Simulation summary

Crystal  Space group  Case  Method  Remark  Result
tetragonal yttrium dicarbide  -  -  r2SCAN  -  superconducting transition temperature for μ* = 0.10 4.8 K; superconducting transition temperature for μ* = 0.16 1.9 K
rock-salt yttrium nitride  No. 225  CB electrons  r²SCAN+SOC  The undoped crystal's own electrons and holes change the coefficient by 10 μV/K or more up to 10¹⁸ per cm³ at 600 K and up to 10¹⁹ at 900 K, and the second set's often at heavier doping and lower temperature too. Those values hang on the gap, and on giving electrons and holes the same relaxation time. r2SCAN usually makes a gap too narrow. HSE06 gives these bands a gap of 1.07 eV  Seebeck coefficient α for a doping density of 1e+18/cm³ at 300 K -435 μV/K; Seebeck coefficient α for a doping density of 1e+19/cm³ at 300 K -243 μV/K; Seebeck coefficient α for a doping density of 1e+20/cm³ at 300 K -86 μV/K; Seebeck coefficient α for a doping density of 1e+21/cm³ at 300 K -22 μV/K
PbFCl-type FNdSe  -  at 600 K  r2SCAN  -  phonon frequency below which 50% of the heat is carried for a grain size of 100 nm 76 cm-1; phonon frequency below which 90% of the heat is carried for a grain size of 100 nm 176 cm-1
γ′-AlCu3  -  -  r2SCAN  -  electrical resistivity along the a axis at 300 K 3.5 μΩ-cm; electrical resistivity along the b axis at 300 K 5.0 μΩ-cm; c-axis resistivity at 300 K 5.2 μΩ-cm
F6GeNi  No. 163  at 300 K  r²SCAN+U  -  phonon frequency below which 50% of the heat is carried for a grain size of 100 nm 83 cm-1; phonon frequency below which 90% of the heat is carried for a grain size of 100 nm 201 cm-1
GePt3  No. 140  holes  HSE06+SOC  -  Seebeck coefficient α for a doping density of 1e+18/cm³ at 600 K 37 μV/K; Seebeck coefficient α for a doping density of 1e+19/cm³ at 600 K 38 μV/K; Seebeck coefficient α for a doping density of 1e+20/cm³ at 600 K 53 μV/K; Seebeck coefficient α for a doping density of 1e+21/cm³ at 600 K 90 μV/K
barium disilicate  No. 62  CB electrons  HSE06+SOC  -  Seebeck coefficient α for a doping density of 1e+18/cm³ at 600 K -491 μV/K; Seebeck coefficient α for a doping density of 1e+19/cm³ at 600 K -296 μV/K; Seebeck coefficient α for a doping density of 1e+20/cm³ at 600 K -124 μV/K
BaCaMg2Si2  No. 164  -  r2SCAN  -  first moment of the normalized barium partial phonon density of states 74 cm-1; first moment of the normalized calcium partial phonon density of states 167 cm-1; first moment of the normalized magnesium partial phonon density of states 214 cm-1; first moment of the normalized silicon partial phonon density of states 204 cm-1